First-principles data

Q: What does DFT-r2SCAN give for monoclinic UFeGe in P2$_{1}$/m, No. 11?
A: The modulus of rigidity is 59 GPa and the modulus of elasticity in tension is 147 GPa.

Task: estimate the RPA, on RPBE's structures result for the (110) surface of CaAg5In in I-4m2 (remark: relaxed again to a volume 8% larger than its try's).
Answer: adsorption energy of CO in the random phase approximation -0.26 eV

Task: estimate the DFT-r2SCAN result for MgZnSe2 in Pmn21.
Answer: cell volume per atom 24.5 Å^3/atom

Task: estimate the DFT-r2SCAN result for the Rb$_{16}$Hg$_{7}$PdF$_{32}$(210) surface in P4/mmm, No. 123.
Answer: surface energy γ 0.28 J/m^2

Task: estimate the the study of adsorption in HSE06+D4 (starting from r2SCAN's structures) result for the SrCa$_{5}$O$_{6}$(131) surface in C2/m, No. 12.
Answer: HSE06+D4 adsorption energy of fluorine 1.057 eV

Task: estimate the r2SCAN+U result for SrCo$_{7}$B$_{16}$O$_{32}$ in C2, No. 5.
Answer: formation energy per atom -2.33 eV/atom

Q: What does DFT-HSE06 give for Mg$_{2}$Ga$_{2}$SeS$_{4}$ in P3m1, No. 156?
A: The calculated energy gap is 2.29 eV.

Q: What does DFT-r2SCAN give for the KBi(CO$_{3}$)$_{2}$(001) surface in C2/c, No. 15?
A: The surface energy γ is 0.26 J/m^2.

Q: What does DFT-r2SCAN give for HfNiBi in F-43m?
A: The formation energy per atom is -0.23 eV/atom.

Task: estimate the DFT-r2SCAN result for the Ag$_{8}$Cd$_{15}$Ga$_{8}$SnS$_{32}$(1$\bar{1}$1) surface in P1, No. 1.
Answer: surface energy γ 0.38 J/m^2

Q: What does DFT-r2SCAN give for Rb$_{2}$KYF$_{6}$ in P2$_{1}$/c, No. 14?
A: The cell volume per atom is 19.7 Å^3/atom.

Task: estimate the r2SCAN+rVV10 result for orthorhombic LaInO$_{3}$ in Pnma, No. 62.
Answer: density 7.18 g cm⁻³, energy relative to the most stable decomposition products -38 meV per atom and atomisation energy per atom 5.93 eV/atom

Task: estimate the DFT-r2SCAN result for Y$_{2}$Co$_{2}$Al in Immm, No. 71.
Answer: calculated energy gap 0.00 eV

Q: What does DFT-r2SCAN give for HfTa$_{2}$ in P6$_{3}$/mmc, No. 194?
A: The bulk modulus B is 163 GPa.

Q: What does DFT-r2SCAN give for Pd7In in Fm-3m?
A: The modulus of rigidity is 45 GPa and the modulus of elasticity in tension is 124 GPa.

Q: What does r2SCAN+rVV10 give for the (210) surface of ThNbGe2 in Pnma?
A: The surface energy γ is 1.49 J/m^2.

Task: estimate the DFT-r2SCAN result for Sr$_{2}$PaO$_{4}$ in Pbam, No. 55.
Answer: modulus of rigidity 52 GPa and modulus of elasticity in tension 133 GPa

Task: estimate the DFT-r2SCAN result for the MnIr$_{4}$(121) surface in I4/m, No. 87.
Answer: workfunction 5.20 eV

Q: What does r2SCAN+rVV10 give for Nb3S2 in I4/mmm?
A: The modulus of rigidity is 65 GPa and the modulus of elasticity in tension is 154 GPa.

Task: estimate the r2SCAN+rVV10 result for La$_{2}$PSe in R$\bar{3}$m, No. 166.
Answer: net magnetic moment μ 0.00 Bohr magnetons per atom

Task: estimate the r2SCAN+rVV10 result for Cu$_{2}$HgGeTe$_{3}$S in Cm, No. 8.
Answer: density 6.54 g cm⁻³, energy relative to the most stable decomposition products 36 meV per atom and atomisation energy per atom 3.12 eV/atom

Task: estimate the DFT-r2SCAN result for an interstitial Kr atom in Co$_{9}$Si$_{4}$B$_{2}$ in I$\bar{4}$2m, No. 121.
Answer: relaxation volume Ω$_{rel}$ of an interstitial krypton atom 27.3 Å3 and M$_{tot}$(host cell + one Kr atom) − M$_{tot}$(host cell) 3.36 Bohr magnetons

Q: What does r2SCAN+rVV10 give for Pd$_{2}$Au$_{3}$In$_{3}$ in P$\bar{6}$2m, No. 189?
A: The modulus of rigidity is 40 GPa and the modulus of elasticity in tension is 108 GPa.

Task: estimate the r2SCAN+rVV10 result for the KGaSb$_{4}$(001) surface in Pnma, No. 62 (remark: from the mean of two faces 1.3 eV apart).
Answer: semilocal electron affinity χ = E$_{vac}$ − E$_{C}$ 3.34 eV and ionisation energy I at the semilocal level 3.89 eV